Ba3WO6 [P21/c], N substituting for O (site 1 of 3), 4.17% N by DFT (PBEsol) => M_tot per cell 1 μB, largest single-site spin moment (m_max) 0.592 μB
Ge2N2O [Cmc21], Au substituting for Ge, 1 in 12 by DFT (PBEsol) (remark: doubtful: it relaxed to a cell whose proportions differ from the given one's by over 8%) => M_tot per cell 1 μB, largest single-site spin moment (m_max) 0.249 μB
α-bismuth ferrite, substitutional palladium impurity at the iron site, 1 in 6 by DFT (r2SCAN) => M_tot per cell 4 μB, largest single-site spin moment (m_max) 3.888 μB
shandite Co3Sn2Se2 [R-3m], neutral Co-on-Se antisite, 28-atom cell by r²SCAN+rVV10 (remark: doubtful) => M_tot per cell 17.03 μB